Formula	Case	Theory	Bader charge on the adsorbate (net) [e]	Adsorption-induced work function shift Δφ [eV]	Highest adsorbate normal-mode frequency (harmonic approximation) [cm⁻¹]
C2 on CO-precovered Ru(0001) (7.9 CO/nm²)	surface cell area 1.02 nm²	rev-vdW-DF2	-0.84	0.31	1296